According to r²SCAN, the $\mathrm{Be_{B}}$–$\mathrm{V_{N}}$ pair in cubic BN (charge +2) (remark: such values missed their lab check, which had only other elements) has an initial-state B 1s core-level binding-energy shift relative to the perfect crystal, averaged over 3 atoms 2.4 Å from the defect center of 2.09 eV and an initial-state B 1s core-level binding-energy shift relative to the perfect crystal, averaged over 3 atoms 3.1 Å from the defect center of 0.83 eV.